Computed values

Formula & Space group & Case & Method & Remark & Result \\
\hline
the gas-phase reaction Y(tfac)3 → Y(tfac)2 + tfac & - & tfac: trifluoroacetylacetonato & a collision-limit estimate on PBE0-D3(BJ) & not checked against measurements; the functionals disagree widely & log10 of the upper limit to the high-pressure-limit rate constant (s⁻¹) at 200 °C -31.2; log10 of the upper limit to the high-pressure-limit rate constant (s⁻¹) at 300 °C -22.1; log10 of the upper limit to the high-pressure-limit rate constant (s⁻¹) at 400 °C -15.7 \\
InGaZnO$_4$ in a low-density amorphous state at 5.24 g/cm³ & - & metal atom (of those within 4 Å) whose 1s level changes most at an O vacancy (charge +2) & HSE06 on r²SCAN geometries & such values missed their lab check; a learned potential made the glass; some sites include a lasting rearrangement of the glass & arithmetic mean of the unsigned ⁷¹Ga quadrupole couplings C_Q (eQV_zz/h) at 7 such gallium sites 33.6 MHz; lowest absolute value of e²qQ/h (C_Q) for ⁷¹Ga among 7 such sites occupied by gallium 6.9 MHz; magnitude of the strongest ⁷¹Ga NMR quadrupolar coupling C_Q among 7 such Ga sites 64.6 MHz; std. dev. (1σ) of abs(C_Q) for ⁷¹Ga over 7 sites where the atom is Ga 22.3 MHz \\
one adsorbed Ir atom at a B-type step (triangular microfacet) of Ir(111) with an alternating Ir–Si step edge & - & - & RPBE & the same calculation in r2SCAN+rVV10 missed its lab check on barriers; the adatom is metastable, as it's lower once it enters or rearranges the surface; the added element's arrangement is assumed & diffusion barrier for hops on the terrace above the step 0.387 eV; step-edge diffusion barrier (hopping along the step's foot) 1.275 eV; hopping barrier for interlayer transport down the step, measured from the upper-edge site 0.563 eV; ΔE$_{ES}$ for the hopping mechanism, E$_{TS}$(descent) − E$_{TS}$(terrace) -0.674 eV; step-down diffusion barrier via atomic exchange, relative to the upper-edge site 0.425 eV; excess energy of the exchange-descent transition state over the terrace-diffusion transition state -0.813 eV \\
Si$_2$N$_2$O & Cmc2$_1$, no. 36 & vacancy on the Si sublattice, net magnetization 0 μB (q = -2), 1 μB (q = -3), metastable geometry for q = -3 & DD-r²SCAN & a lower electronic state was found; the carrier changes its orbital on the way; one vibration describes it poorly; from an extrapolated curve; such barriers missed their lab check, and real ones can be far lower & classical thermal barrier for electron capture from the 1D configuration-coordinate model, starting charge state -2 0.03 eV \\
aqueous conversion of [RuF(OH)5]²⁻ (octahedral, triplet) to [RuF(OH)5]²⁻ (octahedral, singlet) & - & - & PBE0-D3(BJ)/SMD//B3LYP-D4 with no outer waters & not checked against measurements; a species may have a lower form & ΔG° at 25 °C 75.2 kJ/mol \\
otherwise bare Si(001)-2×1 with one P atom in the nearest like top site that isn't bonded to the site & - & reaction SiH2* → SiH* + H* (decomposition of an adsorbed fragment; the group's H moves to a surface Si atom that is bonded to its site) bridging neighbouring atoms of two dimers in one row (Si and Si), slab model with a 2.36 nm² lateral cell & rev-vdW-DF2//r²SCAN+rVV10 & not checked against measurements; a structure isn't fully relaxed & reaction energy (ΔE$_{rxn}$) 0.13 eV \\
WC & P$\bar{6}$m2, no. 187 & solute Cu atoms, element-rich limits at μ$_i$ = μ$_i$(pure element) or where a vacancy formation energy reaches zero, other compounds neglected & RPBE on r²SCAN geometries & not checked against measurements & equilibrium interstitial diffusion activation energy Q in the W-rich limit, measured from its lowest-energy site 5.56 eV; equilibrium interstitial diffusion activation energy Q in the C-rich limit, measured from its lowest-energy site 5.97 eV \\
the gas-phase insertion WF6 + SiCl2 → W(SiCl2F)F5 & - & - & ωB97M-V//ωB97X-D3(BJ) & - & Eckart tunneling coefficient of the highest-lying transition state at 100 °C 1; Eckart tunneling coefficient of the highest-lying transition state at 200 °C 1; Eckart tunneling coefficient of the highest-lying transition state at 300 °C 1; Eckart tunneling coefficient of the highest-lying transition state at 400 °C 1 \\
gas-phase DEA reaction e⁻ + SeO → Se⁻ + O & - & - & CCSD(T)//ωB97X-D3(BJ) & not checked against measurements & thermochemical onset at 0 K 2.33 eV \\
bare Cu(100) & - & ordered monolayer of the phosphonic acid C6H7O3P (R-PO(OH)2 → RPO3* + H2, R = phenyl), 5.26 molecules per nm², 2 per cell & rev-vdW-DF2 & not checked against measurements & reaction energy per molecule relative to the uncoated surface and gas-phase molecules (negative = favorable) -0.61 eV; energy change per unit area on reaction of the gas with the uncoated surface (negative if energy is released) -3.2 eV/nm²; substrate work function before coating 4.81 eV \\
V$_2$N & P$\bar{3}$1m, no. 162 & Cu diffusing by the vacancy mechanism, at a V lattice site with a paired V vacancy, rich limits bounded by the pure elements or by spontaneously forming vacancies, no competing compounds included & RPBE on r²SCAN geometries & the same calculation in r2SCAN missed its lab check; diffusion in real samples may be far faster & activation energy of diffusion with equilibrium vacancies, V-rich 4.85 eV; activation energy of diffusion with equilibrium vacancies, N-rich 3.58 eV \\
interstitial Fe inside the layer in free-standing monolayer 2H-WSe2 & - & - & HSE06 hybrid DFT & the same atoms are lower as another defect; may be a broken-symmetry spin state; such sites, shapes and spins missed their lab check & spin magnetic moment per supercell, charge state -1 1 μ_B \\
HF/Ge(100) at a coverage of 0.8 HF per nm², starting from the clean p(2×2) buckled-dimer surface & - & periodic surface cell, 1.28 nm² in area & HSE06//r²SCAN+rVV10 & r2SCAN+rVV10 missed its lab check on level shifts & highest occupied energy level of the slab with respect to vacuum -5.41 eV; LUMO energy of the slab with respect to the vacuum level -4.55 eV \\
amorphous In-Ga-Zn oxide (In:Ga:Zn = 4:1:1) & - & In atom (neighbours O at 2.04, 2.07, 2.13 and 2.15 Å; nearest metal Zn at 3.14 Å; 2.51 Å from the defect) at an O vacancy holding one H (charge 0; as H on metal; the missing O was bonded to 1 In and 2 Ga; nearest metals In at 1.9 Å, Zn at 2.0 Å, In at 2.4 Å, In at 2.5 Å and Ga at 3.4 Å) & LAK on r²SCAN geometries & a learned potential made the glass; the structure isn't a minimum in HSE06; this form is never the stable one in HSE06 & s-channel spin population in the atom's projector augmented-wave sphere -0.003 electrons; atomic p spin population (PAW sphere) -0.002 electrons; spin-up minus spin-down d occupation in the atom's PAW sphere 0.005 electrons \\
hydrogen loss from adsorbed CH$_2$NH (CH$_2$NH* → CHNH* + H*) on the Mo/Si-terminated (110) slab of tetragonal MoSi$_2$ & - & - & RPBE//rev-vdW-DF2 & - & transition-state energy relative to the adsorbed reactant 0.67 eV; apparent activation barrier, referenced to the gas-phase reactant -0.57 eV \\
pristine GaAs (110) facet & - & O atom (bonded to H and C, and to Ga of the surface) of intact adsorbed EtOH, adsorption density 0.74 nm⁻² & PBEsol ΔSCF on r²SCAN+rVV10 geometries & its lab check passed, but had no case like this & E$_B$(O 1s) (adsorbate-free surface E$_{vac}$ = 0, calibrated to one experimental line) 538.36 eV \\
orthorhombic Hf0.5Zr0.5O2(100) on amorphous SiO2 & - & Si atom (bonded to 3 O at 1.60 to 1.64 Å and 1 Si at 2.42 Å; 1.3 Å from the defect's centre; 3.5 Å into the amorphous SiO2 from the interface) at an O vacancy (charge 0; 3.3 Å into the amorphous SiO2 from the interface) in a stack & HSE06 ΔSCF & atoms' shifts narrowly missed their lab check; one small model of the interface; the alloy is an ordered stand-in; the frozen core made Si's shifts 12% too large in test molecules & change in the same atom's Si 2p binding energy on introducing the defect -0.57 eV \\
gas-phase dissociative ionization e⁻ + APTES → Si(OEt)3⁺ + NH2CH2CH2CH2 + 2 e⁻ & - & parent molecule: (3-aminopropyl)triethoxysilane & B2GP-PLYP-D3(BJ)//ωB97X-D3(BJ) & not checked against measurements & thermochemical onset at 0 K 9.68 eV \\
O vacancy in amorphous In–Ga–Zn–O with a cation ratio In:Ga:Zn of 4:2:3 & - & 168-atom supercell, sample 6 & r2SCAN meta-GGA & a learned potential made the glass; not checked against measurements & E$_{mean}$ over all locally relaxed O sites − E$_{min}$ (lowest found), charge state +2 1.57 eV; std. dev. of the energy over all O sites, charge +2, locally relaxed structures 0.68 eV \\
Si(111) with one H on each top Si atom & - & etch step (*Si)3SiH + H2O(g) + H2O(g) → (*Si)2SiH(OH) + *SiH + H2O(g) (H2O breaking the Si-Si back bond, with a second H2O as the proton's relay), periodic surface cell, 1.15 nm² in area & transition-state theory on ωB97M-V//r²SCAN+rVV10 & r2SCAN+rVV10 missed its lab check on barriers & lg(k/s⁻¹) at 25 °C, reactant already adsorbed -30.5; lg(k/s⁻¹) at 250 °C, reactant already adsorbed -13.4; lg(k/s⁻¹) at 600 °C, reactant already adsorbed -4.3 \\
amorphous SiO2 with 4.1 OH per nm² & - & etch step (*O)3SiF + CH3F(g) → (*O)2SiF2 + *OCH3 (CH3F breaking the Si-O back bond), at the Si that starts bonded to F at 1.58, O at 1.60, O at 1.61 and O at 1.63 Å, whose 1.63 Å bond breaks, 1.45 nm² cell & HSE06-D3(BJ)//r²SCAN+rVV10 & one patch of a glass that a learned potential made; one site of one small amorphous model; the reference surface relaxed to a lower form; the surface is metastable, as it has a lower form & calculated electronic gap of the starting thin slab model, counting surface states 7.35 eV; highest occupied orbital energy of the initial slab on the absolute vacuum scale -9.27 eV; E$_{LUMO}$ (slab, before reaction, vs. vacuum) -1.92 eV; calculated energy gap E$_g$ of the thin slab with its surface states at the transition state 3.96 eV; calculated band gap of the thin slab with adsorbed products, including surface states 7.17 eV \\
EtSH adsorbed on bare bixbyite Y2O3(111) & - & coverage 0.52 per nm², reacted: split into C2H5S (on Y) and H (on O), 1 S-H bond opened & RPBE-D3//r²SCAN+rVV10 & not checked against measurements; other products may be lower & adsorption energy with surface reaction, referenced to the gas-phase molecule (exothermic negative) -2.32 eV \\
Ru(0001) (clean surface) & - & surface Ru atom (bonded to 9 Ru, and to 2 C of the adsorbate; 0.1 Å above the adsorbate-free surface's top heavy atom) beside intact adsorbed imidazole, adsorption density 0.99 nm⁻² & RPBE ΔSCF on r²SCAN+rVV10 geometries & its lab check passed, but had no case like this & Ru 3d5/2 core-level binding energy relative to E$_F$ (calibrated against one experimental peak) 279.70 eV; ruthenium 3d5/2 core-electron binding energy shift (ΔCEBE) from the same level in the substrate -0.30 eV \\
Al$_7$BN$_8$ & Cm, no. 8 & As interstitial defect, ordered alloy & r2SCAN meta-GGA & - & closest arsenic–boron distance, charge state -3 1.93 Å \\